Computed values

With HISS, we obtain for a near-interface Si dangling bond (two C and one O back-bonds) at SiO2/3C-SiC(001) (0.8 Å into the 3C-SiC from interface 1) (remark: one site in one model; one charge is only metastable; the same calculation in HSE06 failed its lab check) a transition level above valence band of 3C-SiC (0/-1) of 3.14 eV.